First-principles data

| Formula | Symmetry | System | Functional | Calculated E_gap [eV] |
|---|---|---|---|---|
| SrAuCuGe2 | I-4m2 | - | HSE06 | 0.0 |
| VSe | Cmcm, orthorhombic | uniaxial strain ∥ [010]: +3% | r2SCAN | 1.0 |